Calculations on a Ga atom (bonded to 5 O; 3.29 Å from the defect) at an O vacancy holding one H (charge +1; as H on metal; the missing O was bonded to 1 Ga and 2 Zn; nearest metals Ga at 1.5 Å, Zn at 2.0 Å, Zn at 2.6 Å, Ga at 2.9 Å and Ga at 2.9 Å) in amorphous InGaZnO4 (cooled at 3 K/ps) with LAK on r2SCAN geometries (remark: such values missed their lab check; a learned potential made the glass; includes a lasting rearrangement of the glass) yield a quadrupole coupling C_Q of ⁷¹Ga of -7.6 MHz.